First-principles data

We ran DFT-PBEsol on ordered Ba2AuAs0.5P0.5 (P2/m, No. 10) and found that its V/N is 35 A^3/atom.
We ran DFT-PBEsol on Cs2RbWF6 (Fm-3m, No. 225) and found that its wavenumber of the lowest-lying optical phonon at the Brillouin zone centre (negative if imaginary) is -99.20 cm-1.
We ran optB88-vdW on SnTiTe4 (P2/m) (at 1.5 GPa) (remark: without LO-TO splitting) and found that its highest phonon wavenumber at q = 0 (without LO–TO splitting) is 234 cm-1.
We ran DFT-HSE06 on Fr2AsOCl4F (I4mm, No. 107) (ε = -2.4% along [001], all other strain components zero) and found that its computed band-gap energy is 3.5 eV.
We ran PET-OMAD-S (machine-learned potential) on ordered Cd0.2Hg0.6Zn0.2Se (Imm2, No. 44) and found that its VRH shear modulus G is 15.79 GPa, its Hill-averaged Young's modulus is 43.07 GPa, its isotropic Poisson ratio (VRH) is 0.363, its longitudinal sound velocity v_l (polycrystalline) is 3.209 km s⁻¹, its aggregate shear-wave velocity V_S is 1.486 km s⁻¹ and its Debye temperature (elastic) is 165.6 K.
When ordered CdS0.25Se0.25Te0.5 (R3m, No. 160) (under biaxial strain of +0.5% in the (0001) plane) is calculated with PET-MAD-S 1.6 (machine-learned potential), the wavenumber of the lowest-lying optical phonon at the Brillouin zone centre (negative if imaginary) is 23.10 cm-1.
We ran PET-OMat-S (machine-learned potential) on HfRuCu4 (F-43m, No. 216) and found that its longitudinal sound velocity v_l (polycrystalline) is 4.836 km s⁻¹, its aggregate shear-wave velocity V_S is 2.418 km s⁻¹ and its Debye temperature (elastic) is 340.0 K.
We ran DFT-r2SCAN on zinc-blende SiGe (F-43m) (+0.75% uniaxial strain along [110]) and found that its strain energy is 0.587 meV atom⁻¹ and its uniaxial stress (+ tensile, − compressive) is 1.174 GPa.
We ran HISS+SOC on Ba2HgSOBr2 (Cm, No. 8) and found that its V/N is 31 A^3/atom.
When ScMnFe4 (F-43m, No. 216) is calculated with r²SCAN+rVV10, the magnetic moment is 2.1 μ_B/atom.
We ran HSE06@PBE on Al3P2As (I-4m2) (+0.5% biaxial strain in the (110) plane) and found that its computed lowest direct bandgap is 2.574 eV.
We ran HISS on NbAuAl (P-6m2, No. 187) and found that its DOS near E_F (about ±0.2 eV) is 0.436 states/eV per atom and its mean Fermi velocity ⟨v_F⟩ is 3.421 10⁵ m/s.